With r²SCAN on HSE06 geometries, we obtain for the (B_Al + N_i) complex in AlN (aluminum nitride) (net charge +2, electron spin 1/2, roughly Cs local symmetry) a summed spin population Σρ(Al) of 0.09 electrons, a summed spin population Σρ(B) of -0.01 electrons and a summed spin population Σρ(N) of 0.92 electrons.